Within PBEsol on HSE06 geometries, vanadium substituting for Si in alpha-quartz SiO2 (P3_221) (charge -1, spin 1, about C2 symmetry, nucleus: O with 2 Si at 1.61 to 1.63 Å, 4.04 Å from the atom with the most spin, mean of 2 alike) is found to have an isotropic ¹⁷O hyperfine coupling a of -0.61 MHz, an axial ¹⁷O hyperfine coupling b (A∥ = a + 2b) of -0.22 MHz, a quadrupole coupling eQVzz/h of ¹⁷O of -4.91 MHz and a net spin on the atom (in its Voronoi cell) of 0.001 electrons.